First-principles data

* BeMnSiO4 (P2_1, no. 4): r2SCAN+U formation energy -2.78 eV/atom
* PrRh2Si2 (I4/mmm, no. 139): PBE formation energy -1.07 eV/atom
* CsAgPoTe (P4/nmm, no. 129): r2SCAN+rVV10 formation energy -0.51 eV/atom
* TaBe4C3 (P63/mmc): r²SCAN formation energy -0.34 eV/atom
* Ba2FeWO6 (P-6m2): r2SCAN+U formation energy -2.53 eV/atom
* NaAuSi (Imma, no. 74): r2SCAN+rVV10 formation energy -0.14 eV/atom
* La3Cr2N6 (I4/mmm, no. 139): r²SCAN formation energy -1.19 eV/atom
* Th3P4-type Sm3Te4: r²SCAN formation energy -1.63 eV/atom
* KHgVO4 (Cmcm, no. 63): r²SCAN formation energy -1.90 eV/atom
* HfVW (Imma): PBE formation energy -0.11 eV/atom
* Sc2Mn3Al4 (I4/mmm, no. 139): r²SCAN formation energy -0.33 eV/atom
* filled skutterudite YbCo4P12: r²SCAN formation energy -0.56 eV/atom
* CaZrSi2O7 (C2): HSE06 formation energy -3.22 eV/atom
* Ag3Co2Cl10 (R-3, no. 148): r2SCAN+U formation energy -0.62 eV/atom
* K2PoI6 (P4_2/m, no. 84): r2SCAN+rVV10 formation energy -0.88 eV/atom
* ScCo3B2 (P6/mmm, no. 191): PBE formation energy -0.55 eV/atom
* NiTi4N3 (P6_3/mmc, no. 194): PBE formation energy -1.35 eV/atom
* CoCl2·2H2O (Immm, no. 71): PBE formation energy -0.89 eV/atom [observed: CoCl2(H2O)2 (C2/m): formation enthalpy = -220.6 kcal/mol (298.15 K)]
* Nb(BF4)F4 (P-42_1m, no. 113): r²SCAN formation energy -3.15 eV/atom
* Nb2PtC (P6_3/mmc, no. 194): r²SCAN formation energy -0.60 eV/atom
* Mn3Cu3GeAs2 (P-62m, no. 189): r²SCAN formation energy -0.20 eV/atom
* Li3CoFe5F18 (P321, no. 150): r2SCAN+U formation energy -2.68 eV/atom
* MnMo2O4 (Fd-3m, no. 227): r2SCAN+U+rVV10 formation energy -1.99 eV/atom
* Li2ScIn (P6_3/mmc, no. 194): r²SCAN formation energy -0.27 eV/atom
* Sr3Cr2W2O12 (R-3m, no. 166): r²SCAN formation energy -2.75 eV/atom
* FeF4 (I4/m, no. 87): r2SCAN+U formation energy -2.06 eV/atom
* Bi4Ni5S4 (Fmm2, no. 42): r2SCAN+rVV10 formation energy -0.31 eV/atom
* B6P (R-3m, no. 166): PBE formation energy -0.30 eV/atom [observed: formation enthalpy = -129.7 kJ/mol (298 K, from white phosphorus; uncertainty up to 25 kcal/mol; assumed Debye temperature used, vapour equilibrium)]
* AgGaCl4 (P-1, no. 2): rev-vdW-DF2 formation energy -1.01 eV/atom
* LiNd2WO6 (P2_1/c, no. 14): PBE formation energy -2.73 eV/atom
* LiNiSi (P6_3/mmc, no. 194): r²SCAN formation energy -0.38 eV/atom
* Zr2B2Bi (P-6m2): r²SCAN formation energy -0.69 eV/atom